Simulation summary

r2SCAN gives Hf3ZrIr4Ni4 [Cm] an avg. distance from Hf to its 15 NNs of 3.003 angstrom and an avg. distance from Zr to its 15 NNs of 3.007 angstrom.